Simulation summary

Crystal, Symmetry, Case, Theory, Remark, Result
CH3C(CH3)NCH* → CH3C(CH2)NCH* + H* on the Ni/Si-terminated NiSi(010) surface (lattice parameters b < a < c), -, -, optB88-vdW//rev-vdW-DF2, the same calculation in rev-vdW-DF2 missed its lab check, activation barrier relative to the adsorbed reactant 0.86 eV
amorphous In-Ga-Zn oxide (In:Ga:Zn = 3:1:2), -, "Zn atom (bonded to 4 O; 3.21 Å from the defect) at interstitial H (charge +1; as a hydroxyl; nearest metals Ga at 2.3 Å, In at 2.7 Å, In at 2.7 Å, In at 2.9 Å and In at 2.9 Å)", r²SCAN, "not checked against measurements; a learned potential made the glass; includes a lasting rearrangement of the glass; without the cell's charged background, about 0.2 eV higher per unit of positive charge; with the core hole its sign may differ", initial-state Zn 1s core-level shift (CLS) from the mean Zn binding energy in the defect-free film -0.16 eV; initial-state ΔBE(Zn 1s) vs. the same atom without the defect -0.20 eV
HfSiO4, I41/amd, "Sb on Hf's site, net spin 0 μB at charge +1 and 1 μB at charge 0", r2SCAN + one-dimensional multiphonon theory with HSE06 coupling, "one charge is never the lowest (negative U); other routes probably dominate; such values missed their lab check badly, and real capture can be far faster", "direct multiphonon hole capture cross-section at 300 K, charge state 0 5.6e-22 cm²"
AlH(CH3)2* → AlH(CH3)* + CH3* step on a mixed Al/Sc-terminated Al3Sc(111) slab carrying 4.3 co-adsorbed N(CH3)2 per nm², -, in-plane cell area 1.16 nm², optB88-vdW//rev-vdW-DF2, "the same calculation in rev-vdW-DF2 missed its lab check on clean surfaces' barriers; the barrier may be far too high, as the path may not begin at the reactant's lowest pose; the surface itself rearranges", activation barrier relative to the adsorbed reactant 1.53 eV; apparent activation energy relative to the gas-phase reactant -0.16 eV
fivefold-coordinated site on GaF3(01-12), -, "reaction Ga* + 3 F* + 2 CO(g) → Ga vacancy + GaF3(CO)2(g) at a top Ga atom (originally bonded to 5 F), surface area of 2.01 nm² per cell", ωB97M-V//r2SCAN+rVV10, not checked against measurements, overall reaction energy per atom removed 3.71 eV
SiCl3I on Si-terminated Mo5Si3(110), -, -, RPBE//rev-vdW-DF2, the same calculation in rev-vdW-DF2 missed its lab check, "energy of adsorption (negative = exothermic) 0.41 eV; formation energy with HCl(g), SiH4(g), HI(g) and H2(g) as reference species -2.20 eV"
4H-SiC, No. 186, "(Cl_C–Ga_Si) defect complex, 4H polytype, charge +1, spin 1/2, on the hexagonal site of C and the hexagonal site of Si, about Cs symmetry, nucleus: Si with 4 C at 1.88 to 1.90 Å and 1 Si at 2.63 Å, 2.63 Å from the atom with the most spin, mean of 2 alike", HSE, the isotropic part lacks core polarization, Si-29 contact hyperfine constant -27.8 MHz; anisotropic HF interaction constant b for ²⁹Si (defined by A∥ = a + 2b) -1.07 MHz
amorphous InGaZnO_x (In/Ga/Zn molar ratio 3/2/1), -, "O atom (bonded to 3 In; 3.67 Å from the defect) at an O vacancy (charge +2; the missing O was bonded to 4 In; nearest metals In at 2.3 Å, In at 2.4 Å, In at 2.6 Å, In at 2.7 Å and Ga at 3.3 Å)", r²SCAN, such values missed their lab check; a learned potential made the glass; the structure isn't a minimum in HSE06, ¹⁷O C_Q 5.51 MHz; asymmetry η_Q of the quadrupole coupling tensor 0.22
"iron-doped AlN, hexagonal BN-like polymorph with planarity enforced, 16.7% cation-site doping", -, "stress-free, Al40Fe8N48 SQS supercell, one configuration", r2SCAN+rVV10, not checked against measurements; an electronic state is unsure, relative energy (wurtzite phase = 0) 192.4 meV per formula unit
TiAlN2, I41/amd, "interstitial He, most stable site, He next to 2 Ti and 4 N and 2 Al", r²SCAN, -, shortest helium-titanium distance 1.81 angstrom; shortest helium-nitrogen distance 1.90 angstrom; shortest helium-aluminum distance 2.01 angstrom; distance between the He atom and the closest Ti site of the perfect lattice 1.71 angstrom
added fluorine atom in amorphous TaC, -, results from individual cells averaged, r²SCAN, not checked against measurements; an unconverged hop may be higher; leaves out a cell with no converged saddle; a learned potential made the glass, zero-point correction to the activation energy of permeation from F2 gas 0.03 eV
α-cristobalite SiO2(101) surface with 4.9 single silanol groups/nm², -, "reaction O-SiI3* + H2O → O-SiI2(OH)* + HI (co-reactant's ligand exchange; following O-H* + SiI4 → O-SiI3* + HI; the grafted Si is bonded to one O of the surface), in-plane supercell area of 1.63 nm²", r2SCAN+rVV10, -, "E_HOMO (slab, vs. vacuum, after reaction, any gas product removed) -6.95 eV; E_LUMO of the reacted slab vs. vacuum (any gas-phase product removed) -2.00 eV; μ_after − μ_before for the surface in this step (per cell, outward component, without any gaseous product) 0.04 e Å"
GeSe in the amorphous state, -, "reaction Ge-Ge + HF → Ge-F + H-Ge of one molecule with one Ge-Ge bond, one typical bond, r = 2.5 Å, attacked Ge with CN_Se = 2 and CN_Ge = 2, leaving Ge with CN_Se = 2 and CN_Ge = 2, leaving-atom angles to the bond 92°/99°/144°", rev-vdW-DF2 on r2SCAN+rVV10 geometries, the same calculation in r2SCAN+rVV10 missed its lab check on reaction energies; a learned potential made the glass, "ΔE_rxn (vs. free molecule + empty glass, negative = favourable) 0.50 eV"
V_O with added N near the a-HfO2/a-In3GaZn2O8 interface, -, 0.5 Å from interface 2 on the amorphous In3GaZn2O8 side, r²SCAN, one site in one model; a metastable level in HSE06; the glass itself may hold the carrier; includes a wider rearrangement of the stack; the same calculation in HSE06 missed its lab check, (+4/+3) charge transition level above the VBM of amorphous In3GaZn2O8 0.99 eV
cubic RhAl, No. 221, "point defect Zr_Al, Δμ_i ≤ 0 and vacancy E_f ≥ 0 as the only bounds on the rich limits, no limits from other compounds", optB86b-vdW on r2SCAN geometries, not checked against measurements, "solution energy of Zr under Rh-rich conditions, relative to bulk Zr -1.11 eV; solution energy of Zr under Al-rich conditions, relative to bulk Zr 0.62 eV"
Hf0.5Zr0.5O2 in the polar orthorhombic (Pca2₁) phase with anion-site N (3.12%) and compensating vacancies on 1.56% of the O sites, -, "in-plane lattice fixed to the polar phase's (111) plane at -2% biaxial strain, most stable orientation of this phase, one Hf16Zr16O61N2 special quasirandom structure", GGA-PBEsol, not checked against measurements, total energy difference with respect to the Pca2_1 ferroelectric film -0.1 meV per formula unit
In-Ga-O in the amorphous phase (In:Ga at. ratio 1:5), -, "O atom (neighbours Ga at 1.88 Å (which has 5 O), Ga at 1.89 Å (5 O), Ga at 1.98 Å (4 O); 2.93 Å from the defect) at an O vacancy (charge 0; the missing O was bonded to 3 Ga; nearest metals Ga at 1.4 Å, Ga at 1.7 Å, Ga at 2.8 Å, Ga at 3.1 Å and Ga at 3.3 Å)", HSE06 on r2SCAN geometries, such values missed their lab check; a learned potential made the glass; includes a lasting rearrangement of the glass, ¹⁷O C_Q 4.03 MHz; asymmetry η_Q of the quadrupole coupling tensor 0.46
"diamond(111):F, one F on each outermost C", -, "etch step (*C)3CF + F(g) → (*C)2CF2 + *C• (F• breaking the C-C back bond), surface area of 0.88 nm² per cell", r2SCAN+rVV10, this method missed its lab check on barriers; its electronic state is in doubt; semilocal DFT tends to lower or remove radicals' barriers, reverse reaction barrier 0.98 eV
clean (110) surface of tungsten, -, "O atom (in C5H13O2Si; bonded to C and Si, and to W of the surface; one of 2 alike) of reacted Si(nPr)(OMe)3 (split into C5H13O2Si (on W) and CH3O (on W)), adsorbed at a surface density of 0.67 × 10¹⁴ per cm²", r2SCAN ΔSCF on r2SCAN+rVV10 geometries, not checked against measurements; other products may be lower, "core-level O 1s binding-energy shift (relative to O bonded to C and Si in gaseous Si(nPr)(OMe)3, after adding the adsorbate-free surface's work function) -0.45 eV; initial-state part of the O 1s shift (relative to O bonded to C and Si in gaseous Si(nPr)(OMe)3, after adding the adsorbate-free surface's work function) 2.36 eV; final-state (screening) part of the O 1s shift (relative to O bonded to C and Si in gaseous Si(nPr)(OMe)3, after adding the adsorbate-free surface's work function) -2.81 eV"
fragmentation of surface-bound Mo(NH2)(PF3)4 into surface-bound Mo(NH2)(PF3)3 and PF3 on the (001) face of beta-Mo2N terminated by molybdenum and nitrogen, -, -, harmonic transition-state theory on rev-vdW-DF2, "this method missed its lab check on barriers; only an estimate, as no saddle converged", log₁₀ of the forward rate constant k_f (s⁻¹) at 200 °C 12.1; log₁₀ of the forward rate constant k_f (s⁻¹) at 300 °C 12.2; log₁₀ of the forward rate constant k_f (s⁻¹) at 400 °C 12.3; base-10 logarithm of the per-site reverse rate constant in s⁻¹ at 300 °C and unit coverages 3.1
solid Cd(C6H10NS2)2(py) (C6H10NS2 has SMILES S=C([S-])N1CCCCC1), -, "molecular solid, P21/c, 4 f.u. per primitive cell", rev-vdW-DF2, this method missed its lab check on differences between like compounds; this functional's sublimation energies depend on the pseudopotentials, "static-lattice sublimation energy 204.1 kJ/mol; sublimation enthalpy at 298 K, estimated as the static lattice energy magnitude minus 2RT 199.1 kJ/mol; E_coh (relative to isolated molecules at the in-crystal geometry) 223.7 kJ/mol; single-molecule energy change on optimisation in vacuo from the solid-state geometry -19.6 kJ/mol"
interstitial H near the Si(111)/SiO2 interface, -, "z = 0.1 Å into a-SiO2 (z = 0 at interface 1), nearest bonded atoms 2 Si at q = +1 and 1 Si at q = -1", HSE, one site in one model; this method missed its lab check; includes rebonding, mass-weighted displacement ΔQ between charge states +1 and -1 5.9 amu^½ Å
cubic CeO2, No. 225, "brittle cleavage parallel to the (110) crystallographic plane, fluorite structure, cleaved between atomic layers 1.92 Å apart, both surfaces terminated by Ce and O", PBEsol on rescaled r2SCAN geometries, not checked against measurements; may depend on the slab's thickness, relaxed work of separation W_sep in the 1×1 surface cell (both surfaces combined) 2.31 J/m2
"aqueous reaction in which water, helped by NH3, cleaves the Si-O bond of Si(OH)3-OGe(OH)3, a model cluster of the oxide of SiGe", -, "with 3 extra explicit water molecules and 1 M etchant, via an associative route", r2SCAN-D4/SMD//B3LYP-D4, this method missed its lab check; the change with temperature is unreliable, lg(k/s⁻¹) per bond from Eyring theory at 80 °C and c(etchant) = 1 mol/L 4.1